Computed values

Task: estimate the LDA result for the (100) surface of Al4PAs2Sb (space group I-42m) (11.5 Å film).
Answer: electron affinity 4.85 eV

Task: estimate the r2SCAN result for the point defect V_Se^{×} (site 1 of 4) in a sheet of Sn3GeS4Se4 (36-atom cell).
Answer: electron affinity 5.15 eV

Q: What does HSE06 give for the GeSi3(001) surface (space group Pmmn, orthorhombic) (5.5 Å film, hydrogen-capped)?
A: The electron affinity is 3.02 eV.

Task: estimate the MS0 result for the (110) surface of Nb2Te3 (space group P21/m) (9.5 Å film).
Answer: electron affinity 3.60 eV

Task: estimate the HSE06 result for the (010) face of strontium yttrium tantalate (Sr2YTaO6) (space group P21/c, monoclinic) (11.7 Å film).
Answer: electron affinity 1.65 eV

Q: What does MS0 give for the CdSbP(100) surface (space group C2, monoclinic) (8.8 Å film)?
A: The electron affinity is 4.05 eV.

Q: What does r2SCAN give for the HfTlSe2Cl(100) surface (space group P21/m, monoclinic) (8.2 Å film)?
A: The electron affinity is 3.78 eV.

Task: estimate the r²SCAN+rVV10 result for the HgBaKSb(110) surface (space group F-43m, cubic) (5.8 Å film).
Answer: electron affinity 2.04 eV